KCu2Te2 [Pnnm] by r²SCAN+rVV10 => mean atomic volume 29.2 Å3/atom
tetragonal MnCuCs2F6 [P4_2/mnm] by r²SCAN+U => largest site-resolved magnetic moment 4.04 μ_B, magnetization 0.29 T, energy of the lowest non-ferromagnetic order relative to the ferromagnetic state 13 meV per magnetic atom
tetragonal Mn2LiSbTe [P4mm] by r2SCAN => mean atomic volume 25.5 Å3/atom
orthorhombic Nb2YCsO7 [Amm2] by r2SCAN => mean atomic volume 15.6 Å3/atom
orthorhombic InCo2Y [Pmma] by r2SCAN => mean atomic volume 18.2 Å3/atom
rhombohedral NbLu2LiO6 [R3] by r2SCAN => calculated band gap 4.37 eV
monoclinic VMnO4 [C2/c], element: Li by r²SCAN+U => Li insertion capacity 152 mAh/g
orthorhombic Co3Fe3AsP2 [Imm2] by r2SCAN => largest site-resolved magnetic moment 3.01 μ_B, magnetization 1.19 T, absolute value of the spin polarization at E_F 100 %, energy of the lowest non-ferromagnetic order relative to the ferromagnetic state 77 meV per magnetic atom
orthorhombic CoRb2O3 [Cmcm] by r²SCAN+U => total magnetic moment per atom 0.00 Bohr magnetons per atom
monoclinic SnAuF8 [C2/m] by r2SCAN => total magnetic moment per atom 0.00 Bohr magnetons per atom
monoclinic BPH3F5 [P2_1/m] by r²SCAN+D4 => position of the strongest Raman peak above 50 cm⁻¹ 2543 cm^-1, dS/dΩ of the strongest Raman line with ω > 50 cm⁻¹ 84.1 10⁻⁹ per cm and steradian, total Raman scattering efficiency above 50 cm⁻¹ (excluding LO modes) 233.2 10⁻⁹ per cm and steradian, integrated intensity of the dominant Raman line normalised to the sum over all lines above 50 cm⁻¹ (LO lines excluded) 36 %, highest zone-centre vibrational wavenumber excluding the longitudinal-optical (LO) shift 2625 cm^-1
ZnMnO2 [Cm] by r²SCAN+U => largest site-resolved magnetic moment 4.02 μ_B, magnetization 0.00 T, energy of the lowest non-ferromagnetic order relative to the ferromagnetic state -86 meV per magnetic atom
thiospinel CoNi2S4 by r2SCAN => formation energy -0.49 eV atom⁻¹
monoclinic molybdenum(IV) bromide [P2/c] by r²SCAN+rVV10 (remark: the magnetic order is undecided) => largest site-resolved magnetic moment 1.42 μ_B, magnetization 0.16 T, absolute value of the spin polarization at E_F 100 %, energy of the lowest non-ferromagnetic order relative to the ferromagnetic state 1.9 meV per magnetic atom
orthorhombic Sn3In3La2 [Pmmm] by r2SCAN => formation energy -0.60 eV atom⁻¹
orthorhombic MnVAs [Amm2] by r2SCAN => total magnetic moment per atom 0.07 Bohr magnetons per atom
BaCaSi [Pnma] by r²SCAN+rVV10 => formation energy -0.55 eV atom⁻¹
tetragonal SbCNCl6 [I4] by HSE06 => calculated band gap 3.12 eV
monoclinic MoPoCl2 [C2/m], bands: r2scan by constrained RPA (on r²SCAN's bands without spin) => Hubbard parameter U of the frontier d bands in the constrained random-phase approximation 2.1 eV, constrained-RPA Hund's rule coupling in the frontier d manifold 0.28 eV, frontier d-band interaction-to-bandwidth ratio U/W (cRPA) 1.53, interionic electron-transfer cost normalised to the hopping-induced spread of the orbitals 2.17
PdCr2O4 [I41/amd] by r2SCAN => theoretical density 5.93 g/cc, energy above the lowest-energy combination of other phases 181 meV per atom, cohesion energy 4.93 eV atom⁻¹, D(E_F) 0.26 per eV per atom
perovskite VScO3 by r²SCAN+U => formation energy -3.20 eV atom⁻¹
ScTi3S6 [Cmc21] by r2SCAN => formation energy -1.76 eV atom⁻¹
cubic arsenic(V) chloride [P-43m] by r²SCAN+rVV10 => total magnetic moment per atom 0.00 Bohr magnetons per atom
monoclinic manganese(III) arsenate [C2/c], element: Mg by derived from the filling of voids (a learned potential's choice of filling) => Mg insertion capacity 130 mAh/g
monoclinic W3TeSe5 [C2/m] by HSE06 => calculated band gap 1.32 eV
tetragonal CoBeSiO4 [I-4] by r²SCAN+U => theoretical density 3.70 g/cc, energy above the lowest-energy combination of other phases 32 meV per atom
hexagonal NbCuS2 [P6_3/mmc], no spin by PBE => theoretical density 5.05 g/cc, cohesion energy 4.96 eV atom⁻¹, D(E_F) 0.04 per eV per atom
cubic Al16Rh7Hf6 [Fm-3m] by r2SCAN => formation energy -0.86 eV atom⁻¹
monoclinic RhSrH7 [C2] by r2SCAN => calculated band gap 2.88 eV
tetragonal NiTbLiSb2 [P4/nmm] by r2SCAN => formation energy -0.73 eV atom⁻¹
hexagonal Mn2Rb3Br7 [P6_3] by HSE06 => decrease in HSE06 E_g on switching to the FM configuration 0.98 eV, HSE06 electronic gap with all magnetic moments aligned parallel 3.64 eV
monoclinic TcY2O5 [C2/m] by r2SCAN => formation energy -3.11 eV atom⁻¹